Simulation summary

1. cubic Ba2SnMnO6 (barium tin manganese oxide) in Fm-3m: PET-OMat-S (machine-learned potential) (remark: not the ground state) lowest optical phonon at the zone centre (negative if imaginary) 120.8 cm⁻¹
2. tetragonal Ca2 Mg1 N1 Sb1 in P4/mmm: optPBE-vdW volume 21.0 Å³ per atom
3. tetragonal SrCuBiF (strontium copper bismuth fluoride) in P4/nmm: HSEsol density of states within about 0.2 eV of the Fermi level 0.175 states/eV per atom
4. rhombohedral Be1 Mg3 S3 Te1 in R3m: PBEsol formation energy -1.09 eV per atom
5. cubic BaNiO3 (barium nickel oxide) in Pm-3m: HSE06 (remark: doubtful) highest zone-centre vibration of the computed cell 351.5 cm⁻¹
6. rhombohedral Cl6 Ge1 K2 Zn1 in R3, +3% biaxial strain in (10-10), no Poisson relaxation: HSE06 lowest optical phonon at the zone centre (negative if imaginary) 33.59 cm⁻¹
7. trigonal ordered PtS1.25Te0.75 in P3m1: r2SCAN density of states within about 0.4 eV of the Fermi level 0.211 states/eV per atom
8. monoclinic Cd1 S1 Se2 Zn2 in Cm: Stillinger-Weber (force field) bulk modulus 70 GPa
9. monoclinic Mg2AgZn2Hg intermetallic in C2/m, (001) plane strained biaxially by +2.25%: HISS (remark: without LO-TO splitting) highest zone-center phonon 233 cm⁻¹
10. monoclinic Cl1 H2 Lu1 O2 in P2_1/m: HSE06 (remark: without LO-TO splitting) highest zone-center phonon 3768 cm⁻¹
11. tetragonal Ba2AlGa3Te8 (barium aluminum gallium telluride) in P-42m: HISS calculated band gap 1.80 eV
12. monoclinic Br2 Se2 Zr1 in C2/m, (001) plane strained biaxially by -2.4%: r2SCAN+D3(BJ) energy relative to the unstrained cell 9.572 meV/atom, mean in-plane stress, positive in tension -2.406 GPa